DFT results

Task: estimate the HSE06 at r2SCAN's lattice result for the W-H pair (W<sub>Hf</sub>–H<sub>i</sub>) in HfZrO<sub>4</sub> (HZO) in No. 7 (polar orthorhombic phase, alternating Hf and Zr (001) layers, charge state 0, C1 symmetry).
Answer: bond length H-W (at the defect) 1.653 Å